formula, space group, method, optical absorption per unit volume of a small spherical particle in water between 400 and 700 nm [μm²/μm³], optical absorption per unit volume of a small spherical particle in water between 700 and 1350 nm [μm²/μm³]
La4Sb2Te, I-42d, r2SCAN+rVV10, 17, 11